Compound, Symmetry, Case, Method, Remark, Result
In3ScO6, R3, -, SevenNet-0 (machine-learned potential), -, formation enthalpy -2.07 eV per atom
CoPd2Ni, Pmmm, -, PET-OMat-S (machine-learned potential), -, bulk elastic modulus 158 GPa
Si3CGe2, I-4m2, -, GFN1-xTB (tight binding), -, density of states N(E) averaged over approximately EF ± 0.4 eV 0.079 states/eV per atom
ordered Hf0.8Zr0.2N, C2/m, "neutral Hf vacancy (site 1 of 2), 30-atom supercell", DFT-PBEsol, -, density of states N(E) averaged over approximately EF ± 0.4 eV 0.243 states/eV per atom
ordered Mg0.5Zn0.5O, P3m1, "neutral O vacancy (site 5 of 6), 36-atom host supercell, chemical potentials taken from the elemental phases", PW91, doubtful: it includes the strain energy of another functional's geometry, formation energy E_f 5.37 eV
CoNi, P-6m2, "(11-20) surface, 7.3 Å film", PET-OMat-S (machine-learned potential), -, surface energy per unit area 2.52 J/m2
ordered InP0.2As0.8, I-4m2, "(100) surface, 8.7 Å thick film", DFT-PBE, -, nearest-neighbor distance averaged over all atoms 2.631 angstrom; slab thickness between the outermost nuclei 7.192 angstrom; shortest interatomic distance 2.551 angstrom
AuCuSnBi, P3m1, "neutral Au vacancy, 36-atom cell, from the pure elements", DFT-r2SCAN, doubtful: it includes the strain energy of another functional's geometry, formation energy E_f 0.89 eV
TaNbN, P31m, -, PET-MAD-S 1.6 (machine-learned potential), -, formation enthalpy -1.05 eV per atom
Mg2Cd3HgTe6, C2, -, PBE+D3, -, formation enthalpy -0.46 eV per atom
monoclinic GaAlO3, -, "(100) surface, 11.8 Å thick film", PET-MAD-S 1.6 (machine-learned potential), -, surface energy per unit area 0.83 J/m2
ordered Hf0.8Ti0.2N, I4/mmm, -, DFT-r2SCAN, doubtful: it includes the strain energy of another functional's geometry, formation enthalpy -1.88 eV per atom
bcc Fe, -, "substitutional Zn dopant, 3.12% Zn doping", DFT-r2SCAN, -, density of states N(E) averaged over approximately EF ± 0.4 eV 0.733 states/eV per atom; spin polarisation near the Fermi level -61.89 %; total spin magnetic moment of the cell 81.12 Bohr magnetons; maximum atom-resolved spin moment 2.709 Bohr magnetons
LaPdGa3, I-4m2, "(100) surface, 4.2 Å thick film", DFT-PBE, doubtful: it includes the strain energy of another functional's geometry, surface energy per unit area 1.04 J/m2
ordered Sn0.75Ge0.25O2, Immm, "neutral O vacancy (site 1 of 3), 24-atom host supercell, chemical potentials taken from the elemental phases", PW91, doubtful: it includes the strain energy of another functional's geometry, formation energy E_f 3.67 eV
BaSrTi2O6, P4mm, "Pb-on-Sr substitution, sublattice concentration 1/4", DFT-PBEsol, doubtful: it includes the strain energy of another functional's geometry, energy of substitution 4.29 eV
monoclinic HfO2, P21/c, "(010) surface, 5.2 Å film", DFT-PBE, -, ionisation energy 3.90 eV
RbAsF6, R-3, "(11-20) surface, 11.4 Å thick film", HSE06@PBE, -, calculated band gap 8.08 eV
MoVS4, P-3m1, -, PBE+D3(BJ), -, density of states N(E) averaged over approximately EF ± 0.4 eV 0.275 states/eV per atom; spin polarisation near the Fermi level -18.01 %; maximum atom-resolved spin moment 0.716 Bohr magnetons
In2AgSn, P4/mmm, "(110) surface, 4.7 Å thick film", DFT-PBE, -, calculated band gap 0.00 eV
ordered Sc0.5Ga0.5N, P3m1, "(11-20) surface, 8.4 Å thick film", DFT-r2SCAN, -, surface energy per unit area 1.48 J/m2
ordered Sr0.25Ca0.75Pb3, Im-3m, -, PET-OMAD-S (machine-learned potential), -, formation enthalpy -0.37 eV per atom
ordered Ga0.5Al0.5N, P3m1, "(11-20) surface, 7.9 Å thick film", HSE06@PBE, -, calculated band gap 3.27 eV
VFeB2, Amm2, -, DFT-PBE, -, bulk elastic modulus 265 GPa